## Cu2Sb-type Mn$_{2}$As, germanium replacing arsenic, 1-in-8 replacement
DFT-PBE results
substitutional energy: 0.28 eV